Compound, Symmetry, Case, experimental value, Functional, Remark, IP [eV]
stishovite (SiO2), P42/mnm, "(100) surface, 8.5 Å film", SiO2 (amorphous): ionisation energy = 9.4 eV, DFT-PBE, -, 8.64
carbon(10-11) slab, "R-3, No. 148", "13.4 Å film, hydrogen-capped", -, DFT-PBEsol, -, 3.83
ZrSnS4, -, sheet, -, DFT-HSE06, -, 7.26
delta-gallium selenide, "P63mc, No. 186", "sheet, 4 layers", GaSe (phase not stated): ionisation energy = 5.4 eV, PBE+D3(BJ), -, 5.24
CdSn2O3(100) slab, "C2/m, No. 12", 9.1 Å film, -, PBE0@PBE, -, 5.42
In2GaP3, I-4m2, "(100) surface, 8.1 Å film", -, WC, -, 5.07
tin diselenide, -, "neutral Sn vacancy defect in a sheet, under +1.5% of biaxial strain in its plane, 36-atom cell", -, DFT-PBEsol, -, 5.65
Mo3S4Se2, "Cm, No. 8", "sheet, 1 layer", -, PBE+D3(BJ), doubtful, 5.97
lanthanum oxyselenide(11-20) slab, "P-3m1, No. 164", 6.1 Å film, -, DFT-PBE, -, 3.83
YBi3O4Cl4, -, sheet, -, HSE06@PBE, doubtful, 7.69
InBP2(11-20) slab, "P3m1, No. 156", 7.2 Å film, -, DFT (LDA), -, 5.07
Sn2PbSeTe2(11-20) slab, "P3m1, No. 156", 6.6 Å film, -, DFT-PBE, -, 4.24
rutile GeO2, P42/mnm, "(001) surface, 7.3 Å film", -, DFT-PBE, -, 7.03
corundum-type gallium(III) oxide(10-11) slab, -, 8.3 Å film, -, HSE06@PBE, -, 8.74
aluminum nitride, -, "(0001) film, about 15 Å thick", -, r2SCAN+D3(BJ), -, 5.40
ordered Ga0.2Al0.8P0.2As0.8(11-20) slab, "R3m, No. 160", 6.0 Å film, -, PBEsol+D3(BJ)-ATM, -, 5.32